According to MS-B86bl, the neutral N vacancy (site 1 of 3) in monoclinic AlB3N3As [Pm] (vs. pure elements, 32 atoms/cell) (remark: doubtful: it includes the strain energy of another functional's geometry) has a defect formation energy of 2.4 eV.

At the DFT-LDA level, neutral Ga on the P site (site 4 of 5) in monoclinic Ga8P5Sb3 [Pm] (vs. pure elements, 32 atoms/cell) (remark: doubtful: it includes the strain energy of another functional's geometry) shows a defect formation energy of 1.6 eV.

At the r2SCAN meta-GGA level, a neutral As-on-S antisite in Y8GeAs4S3 [R-3m] (32-atom cell, from the pure elements) shows a defect formation energy of 1.1 eV.

At the MS-PBEl level, the neutral Fe vacancy in tetragonal Hf2FeIr [P4/mmm] (vs. pure elements, 32 atoms/cell) (remark: doubtful: it includes the strain energy of another functional's geometry) shows a defect formation energy of 1.2 eV.